{"compound": "individual tantalum atom adsorbed on the (111) surface of aluminum under an equibiaxial compressive strain of 1.5%", "method": "transition-state theory on RPBE", "remark": "not checked against measurements; the prefactor is assumed, and may be tenfold off; only a scale, as the barrier is under 3 kT", "per-path rate constant for hopping in the lowest-barrier direction at 250 °C [s⁻¹]": 1.2e+12, "per-path rate constant for hopping in the lowest-barrier direction at 400 °C [s⁻¹]": 2.6e+12}
{"compound": "TiTaN2", "space_group": "I41/amd", "system": "H migration by the interstitial mechanism, at the highest saddle for diffusion in three dimensions, H next to 1 Ti and 1 Ta and 2 N", "method": "DFT-r2SCAN", "remark": "the real crystal is probably full of vacancies, unlike this ideal one", "shortest H-Ti interatomic distance [Å]": 1.60, "shortest H-Ta interatomic distance [Å]": 1.67, "shortest H-N interatomic distance [Å]": 1.82, "distance between the H atom and the closest Ti site of the perfect lattice [Å]": 1.42, "H hop length [Å]": 2.18}
{"compound": "combined attack of HF and H₃O⁺ on a GeH₃-SiH₃ cluster representing SiGe with Ge–Si bond rupture in aqueous medium", "system": "extra explicit H2O: 3, etchant: 1 mol/L, preassociated, pathway: direct, no adduct", "method": "ωB97M-V/SMD//B3LYP-D4", "remark": "this method missed its lab check", "relative Gibbs energy of the pre-reactive complex (25 °C, separated reactants as zero) [kJ/mol]": 31.6, "free energy of activation for Ge–F bond formation with Ge–Si bond cleavage and 3 hydrogen transfers at 25 °C, measured from the isolated reactants [kJ/mol]": 190.7, "Gibbs free energy of the product complex relative to the separated reactants at 25 °C [kJ/mol]": 0.8}
{"compound": "O vacancy occupied by a single H atom in amorphous In-Si-Zn-O (In:Si:Zn = 3:1:2)", "system": "charge: +1, H–In bond: 1.73 Å, nearest O to H: 2.48 Å", "method": "DFT-r2SCAN", "remark": "a learned potential made the glass; this method's wavenumbers just missed their lab check", "ω_max of H (harmonic) [cm-1]": 1807, "net charge on H by Bader partitioning [e]": -0.37}
{"compound": "layered hexagonal (held flat) AlN with Mg on 25% of the cation sites and Zr on 25% of the cation sites, with the dopants filling adjacent basal planes in turn", "system": "fully relaxed Al₂₄Mg₁₂Zr₁₂N₄₈ supercell", "method": "r2SCAN+rVV10", "effective coordination number of Mg": 4.4, "average bond length of Mg [Å]": 2.091, "effective coordination number of Zr": 4.7, "average bond length of Zr [Å]": 2.090, "effective coordination number of Al": 4.6, "average bond length of Al [Å]": 2.001}
{"compound": "(1̄11)-oriented monoclinic ZrO₂ after surface hydroxylation (4.5 × 10¹⁴ OH/cm² in bridging sites)", "system": "surface Zr atom (bonded to 8 O; 1.9 Å below the adsorbate-free surface's top heavy atom) beside intact adsorbed SiMe3(OEt), adsorption density 0.75 nm⁻²", "method": "PBEsol ΔSCF on r2SCAN+rVV10 geometries", "remark": "its lab check passed, but had no case like this; a bond of the surface opens; less sure for a transition metal in a compound", "EB(Zr 3d5/2) − EB(substrate Zr 3d5/2) [eV]": 0.14}
{"compound": "interface-adjacent O vacancy for o-Hf₀.₅Zr₀.₅O₂(100) on a-Al₂O₃", "system": "d = 2.1 Å from interface 2 into the orthorhombic Hf₀.₅Zr₀.₅O₂ layer, nearest neighbours 1 Hf, 2 Zr", "method": "DFT-HSE06", "remark": "one site in one model; a metastable level; this method missed its lab check; includes rebonding", "vertical -2 → -1 transition level above the valence band maximum of orthorhombic Hf₀.₅Zr₀.₅O₂ [eV]": 4.15, "E_relax after vertical transition (-2 → -1) [eV]": 0.90, "offset ΔQ of the potential energy minima in the configuration coordinate diagram, -1/-2 [amu^½ Å]": 5.4}
{"compound": "the aqueous equilibrium [Ta(HPO4)(OH)4(H2O)]⁻ + H3PO4 ⇌ [Ta(HPO4)(H2PO4)(OH)3]⁻ + 2 H2O", "system": "ligand, in any protonation state: phosphate", "method": "ωB97M-V/SMD//B3LYP-D4 with no outer waters", "remark": "not checked against measurements, and ωB97M-V/SMD's mean absolute error on binding constants is 9.3 log units", "logarithm of the equilibrium constant (log_10 K) at 25 °C": 8.6, "ΔrG⦵(25 °C) [kJ/mol]": -49.0}
{"compound": "individual silver atom adsorbed on the (100) surface of copper under an equibiaxial compressive strain of 3%", "method": "RPBE", "remark": "not checked against measurements", "Ed (hopping, easiest direction) [eV]": 0.294}
{"compound": "bare Rh(111)", "system": "band of the C-H stretch of CH3 bonded to C (the lower in wavenumber of 2 such; one mode per cell) at the reacting site before the step Et* + H* → C2H6 (earlier: C2H6 dissociates at a bond to H), 1.0 nm² cell", "method": "r2SCAN+rVV10", "remark": "not checked against measurements", "absolute IR intensity A per cell (E-field perpendicular to the surface) [km/mol]": 16}
{"compound": "Cu₂Al₃", "space_group": "P3̄m1", "system": "unsupported Ø 0.74 nm nanowire with [21̄1̄0] axial orientation, made, modeled as a periodic Al₇Cu₅ cell of 12 atoms", "method": "PBEsol on rescaled r2SCAN geometries", "remark": "this method missed its lab check on elements' work functions; partly reconstructed from the ideal cut; may not be converged in k-points", "workfunction ϕ [eV]": 4.25}
{"compound": "Zr substituting for Si at the coincidence interface of Si-terminated CoSi2(111) with Ta-terminated WC-type TaN(0001)", "system": "substituting for Si 2.5 Å from the interface plane, one solute atom per 0.86 nm², matched at 7:12 surface cells, rotated by 10.9°, TaN strained by -2.2% and -2.2%", "method": "DFT-r2SCAN", "remark": "not checked against measurements; an idealized interface, with no sites tried inside the TaN", "energy of the segregated solute minus that of the solute on a substitutional site in bulk CoSi₂ [eV]": -0.24}
{"compound": "elementary step RuCl₂(CO)₃* → RuCl(CO)₃* + Cl* on Si-covered Ru(0001) with 11.8 preadsorbed Si atoms per nm²", "system": "slab area 1.02 × 10⁻¹⁴ cm² per cell", "method": "r2SCAN+rVV10//rev-vdW-DF2", "remark": "the same calculation in rev-vdW-DF2 missed its lab check on clean surfaces' barriers; the surface itself rearranges; an adsorbed state may be short-lived; it may split as it lands; the layer has a lower arrangement that the search missed; an earlier saddle may be higher", "activation energy from the adsorbed reactant [eV]": 0.09}
{"compound": "Hf₀.₅Zr₀.₅O₂, tetragonal, S.G. P42/nmc, cation sites 3.12% Ga and 3.12% P", "system": "no applied stress, one SQS realization with cell contents Hf₁₅Zr₁₅GaPO₆₄", "method": "r2SCAN+rVV10", "remark": "the tetragonal cell is distorted, and is tetragonal only on average", "effective coordination number of Ga": 4.7, "average bond length of Ga [Å]": 1.954, "effective coordination number of Hf": 6.4, "average bond length of Hf [Å]": 2.125, "effective coordination number of Zr": 6.6, "average bond length of Zr [Å]": 2.142}
{"compound": "β-Si3N4(0001) with 6.0 NH2 and 6.0 NH per nm²", "system": "band of the twist of CH2 bonded to C and N (mixed with the rock of CH3 bonded to C; one mode per cell) at the reacting site after the step N-Hf(NH2)(NEtMe)2* + NH3 → N-Hf(NH2)2(NEtMe)* + HNEtMe (earlier: Hf(NEtMe)4 binds at N-H and loses NEtMe as HNEtMe, then NH3 replaces the grafted group's NEtMe with NH2, releasing HNEtMe), 1.5 nm² cell", "method": "r2SCAN+rVV10", "remark": "the product may have lower forms", "relative weight of the specified vibration in the band [%]": 74}
{"compound": "CH₄/anatase-TiO₂(001), clean surface", "system": "molecular adsorbate, areal density 0.78 nm⁻²", "method": "r2SCAN+rVV10", "remark": "the real surface's reconstruction is left out; the surface is metastable, as it has a lower form", "adsorption energy (negative if bound) [eV]": -0.21}
{"compound": "initially clean Si(100)-p(2×2) with buckled dimers after adsorption of 6.8 S atoms per nm²", "system": "removal of one surface atom as SiS(g), periodic surface cell, 1.18 nm² in area", "method": "HSE06//r2SCAN+rVV10", "remark": "not checked against measurements; a rebuilt layer, which a real surface needn't reach; an upper bound", "E_removal (easiest site found, any ligands from the surface) [eV]": 3.99}
{"compound": "amorphous In-Zn oxide (In:Zn = 1:3)", "system": "O atom (bonded to 1 In and 3 Zn; 2.41 Å from the defect) at interstitial H (charge -1; as H on metal; nearest metals Zn at 1.6 Å, Zn at 1.7 Å, In at 3.0 Å, Zn at 3.0 Å and In at 3.1 Å)", "method": "DFT-r2SCAN", "remark": "not checked against measurements; a learned potential made the glass; the structure isn't a minimum in HSE06; usually not the lowest form at this charge; without the cell's charged background, about 0.2 eV higher per unit of positive charge; with the core hole its sign may differ", "O 1s binding energy shift without final-state effects, relative to the O average in the defect-free film [eV]": -0.37, "O 1s BE shift (initial state only, same atom, defective minus pristine) [eV]": -0.32}
{"compound": "zirconium mononitride (ZrN)", "space_group": "Fm3̄m", "system": "substitutional Mn on the Zr site at the coherent (111) twin boundary with the mirror plane on the cation layer", "method": "DFT-r2SCAN", "Bader charge of Mn at the site nearest the fault plane [e]": 1.06, "nearest-neighbor distance of Mn on the site nearest the fault plane [Å]": 2.374, "Bader charge of Mn far from the fault [e]": 1.27, "shortest bond length of Mn in the bulk-like region away from the fault [Å]": 2.297, "relaxation volume Ω_rel in the bulk-like region distant from the fault [Å³]": -2.0}
{"compound": "α-SnO", "space_group": "P4/nmm", "system": "Y on Sn's site next to interstitial H, charge 0, atom: O with 3 Sn at 2.20 to 2.25 Å and 1 Y at 2.22 Å, 2.2 Å from the defect", "method": "PBEsol ΔSCF on r2SCAN geometries", "remark": "such values missed their lab check", "O 1s core-electron binding energy shift (ΔCEBE) relative to the pristine lattice [eV]": 0.04}
{"compound": "isolated silver adatom on the (111) surface of nickel subjected to 1.5% tensile biaxial strain", "method": "RPBE", "nearest-neighbour distance to Ni at the saddle point for the most facile hop [Å]": 2.57, "perpendicular height at the transition state for the most favourable hop, referenced to the clean surface's highest atom [Å]": 2.17, "Bader charge at the transition state of the lowest-barrier hop [e]": 0.04, "magnitude of the adatom's Hirshfeld magnetic moment (spin only) at the easiest hop's transition state [Bohr magnetons]": 0.00}
{"compound": "(001) facet of monoclinic HfO₂ hydroxylated to 7.6 bridging OH sites per nm²", "system": "band of the bend of OH bonded to two Hf (the 3rd highest in wavenumber of 3 such; 3 modes per cell) at the reacting site before the step O-H* + MoO2Cl2 → O-MoO2Cl* + HCl, computational cell 1.1 nm² in area", "method": "r2SCAN+rVV10", "remark": "not checked against measurements; less sure, as it couples to atoms that were held", "absolute IR intensity A per cell (E-field perpendicular to the surface) [km/mol]": 61}
{"compound": "Er-substituted Pbca ZrO₂ (antipolar orthorhombic), Er/(all cations) = 6.25%, compensating O vacancy site fraction = 1.56%", "system": "film constrained in plane to the (001) net of the polar phase, biaxially strained by -2%, own lowest-energy orientation, alloy modeled by one Zr₃₀Er₂O₆₃ SQS", "method": "r2SCAN+rVV10", "remark": "not checked against measurements", "shortest lattice parameter of the pseudocubic cell [Å]": 4.974, "middle pseudocubic lattice parameter [Å]": 5.173, "longest cell edge in the pseudocubic setting [Å]": 5.281}
{"compound": "titanium disilicide (TiSi₂)", "space_group": "Cmcm", "system": "interstitial rhodium (Rhᵢ)", "method": "DFT-r2SCAN", "remark": "not checked against measurements", "heat of solution of Rh from bulk rhodium [eV]": 0.31}
{"compound": "regular Si-O bond near the interface of the (100) face of orthorhombic Hf₀.₅Zr₀.₅O₂ on amorphous SiO₂", "system": "0.1 Å into the amorphous SiO2 from interface 2, total charge 0, reaction: among the atoms of Si-O + H2, a step that breaks Si-O and H-H and forms Zr-O, Si-H and O-H", "method": "DFT-r2SCAN", "remark": "one path at one site in one model; a more direct path may be much lower; not checked against measurements", "forward reaction barrier [eV]": 2.64, "barrier height for the reverse reaction [eV]": 0.76}
{"compound": "Langmuir–Hinshelwood step WF₆* + Si(CH₃)₃* → WF₅* + SiF(CH₃)₃* on W(110)", "method": "harmonic transition-state theory on rev-vdW-DF2", "remark": "this method missed its lab check on barriers; an adsorbed state has a lower form, perhaps behind a barrier; the path may rise further; a lower path, on which other bonds change too, may exist; only an estimate, as no saddle converged; further bonds break past the saddle", "lg(kf/s⁻¹) at 200 °C, site-normalised, unit coverages": 6.1, "lg(kf/s⁻¹) at 300 °C, site-normalised, unit coverages": 7.3, "lg(kf/s⁻¹) at 400 °C, site-normalised, unit coverages": 8.2}
{"compound": "rhombohedral LAO", "space_group": "R3̄c", "system": "silicon–magnesium complex (SiAl–MgAl), charge state 0", "method": "DFT-r2SCAN", "remark": "such values missed their lab check, which had only other elements", "initial-state La 3d core-level binding-energy shift relative to the perfect crystal, averaged over 2 atoms 2.7 Å from the defect center [eV]": 0.00, "initial-state La 3d core-level binding energy shift relative to the pristine crystal for an atom 4.6 Å from the defect center [eV]": 0.03}
{"compound": "bare AlN(10-10)", "system": "surface Al atom (bonded to 3 N, and to Xe of the adsorbate; 0.1 Å below the adsorbate-free surface's top heavy atom) beside reacted XeF2 (split into Xe (on Al) and 2 × F (on Al)), coverage 1.08 per nm²", "method": "r2SCAN on r2SCAN+rVV10 geometries", "remark": "other products may be lower", "ground-state Bader charge of Al [e]": 2.36, "Bader charge of Al with the core hole (hole charge included) [e]": 2.52}
{"compound": "theta-aluminum oxide", "system": "nitrogen substituting for oxygen (NO), 3-fold Al-coordinated O site, mean distance 1.83 Å, total magnetic moment 0 μB for q = +3 and 1 μB for q = +2", "method": "DFT-r2SCAN", "remark": "it has rearranged away from the named sites; the same atoms are lower as another defect; one charge would lose its carrier to a band; from an extrapolated curve; such values missed their lab check", "energy released on relaxing charge state +3 from the equilibrium geometry of charge state +2 to its own [eV]": 1.58}
{"compound": "amorphous In-Ga-Zn oxide (In:Ga:Zn = 1:3:6)", "system": "O atom (bonded to 1 In, 1 Ga and 1 Zn; 1.51 Å from the defect) at interstitial H (charge +1; as a hydroxyl; nearest metals Ga at 2.4 Å, Ga at 2.5 Å, Zn at 2.6 Å, Zn at 2.7 Å and Ga at 2.9 Å)", "method": "DFT-r2SCAN", "remark": "not checked against measurements; a learned potential made the glass; without the cell's charged background, about 0.2 eV higher per unit of positive charge; with the core hole its sign may differ", "O 1s binding energy shift without final-state effects, relative to the O average in the defect-free film [eV]": 0.17, "O 1s BE shift (initial state only, same atom, defective minus pristine) [eV]": 0.50}
{"compound": "the gas-phase abstraction Rh(EtCp)(CO)2 + OH → Rh(cyclo[C(CHCH3)CHCHCHCH])(CO)2 + H2O", "method": "ωB97X-D3(BJ)", "ΔSr(T = 298 K, P = 1 bar) [J/(mol K)]": 15.2, "ZPE correction to ΔH_rxn [kJ/mol]": -4.4}
{"compound": "HfZrO4", "space_group": "Pc", "system": "F on O's site next to W on Hf's site, polar orthorhombic phase, Hf and Zr in alternate (001) planes, charge 0, spin 3/2, on the O site with 2 Hf and 1 Zr at a mean 2.11 Å, about C1 symmetry, nucleus: Zr with 7 O at 2.04 to 2.25 Å, 3.35 Å from the atom with the most spin", "method": "DD-PBE0 on HSE06 geometries", "site spin magnetisation (Voronoi-cell integration) [electrons]": 0.009}